formula; space group; case; method; remark; lowest resonant phonon-scattering frequency, sharp or broad, from the scattering phase shifts [THz]
magnesium oxide (MgO); Fm-3m; P incorporated on the Mg sublattice, in the q = +1 charge state; HSE06 (partly with r2SCAN force constants) + T-matrix; "not checked against measurements; the defect's scattering is probably a little low; a charged defect's resonance can depend on the cell's size"; 6.3